Computed values

HfMo2(100) [Fd-3m] on top of Ir3Si4(100) [Pnma] by r2SCAN+rVV10 → separation work 4.54 J/m², minimum distance across the interface d_min 2.39 Å, Φ(HfMo2) − Φ(Ir3Si4) -0.743 eV
Bi2O2Se(103) [I4/mmm] on top of GaAs(110) [F-43m] by r2SCAN+rVV10 → separation work 0.652 J/m², minimum distance across the interface d_min 1.89 Å, interface dipole Δ -0.605 eV
P63/mmc Hf(0001) on P63/mmc BN(0001), fit 2 by r2SCAN+rVV10 with HSE06 band edges (remark: this method failed a lab check: a barrier's change between two metals on one substrate) → φBn 2.06 eV, φBp 3.46 eV
Pnma Co2Si(101) on P63/mmc Lu(10-10), fit 3 by r2SCAN+rVV10 → separation work 4.16 J/m², minimum distance across the interface d_min 2.54 Å, Φ(Co2Si) − Φ(Lu) 1.34 eV
NaCl(110) [Fm-3m]/LaGaO3(100) [Pnma] by r2SCAN+rVV10 with HSE06 band edges → valence band discontinuity ΔEv (positive if higher in NaCl) -0.396 eV, conduction band discontinuity ΔEc (positive if higher in NaCl) 0.786 eV
Ba0.5Pb0.5SnO3/BaSnO3 heterojunction, strained to Ba0.5Pb0.5SnO3 (001) by a dielectric-dependent hybrid with spin–orbit coupling (remark: this method failed a lab check: barrier for electrons) → conduction band discontinuity ΔEc (positive if higher in BaSnO3) -0.267 eV
Co–a-HfSiO4 interface by r²SCAN (remark: a learned potential made the glass) → metal work function after separation from the dielectric 4.39 eV, unrelaxed work of separation 1.24 J/m²
SrSnO3(001) [Pnma]/Cu2O(110) [Pn-3m] by r2SCAN+rVV10 with HSE06 band edges → valence band discontinuity ΔEv (positive if higher in SrSnO3) -2.43 eV, conduction band discontinuity ΔEc (positive if higher in SrSnO3) -0.807 eV
Au(110) [Fm-3m] on top of Ag4SiO4(111) [P42/n] by r2SCAN+rVV10 (remark: this method failed a lab check: work of separation) → separation work 1.44 J/m²
Ca6N3ClF2 (#164), (01-12) surface plane by r²SCAN → E_surf 0.87 J/m²
MgB2(10-11) [P6/mmm] on top of Gd2O3(110) [Ia-3] by r2SCAN+rVV10 with HSE06 band edges (remark: this method failed a lab check: a barrier's change between two metals on one substrate; 4f levels left out) → φBn 1.11 eV, φBp 4.28 eV
FeB-type titanium monosilicide (#62) by r²SCAN → incompressibility 155 GPa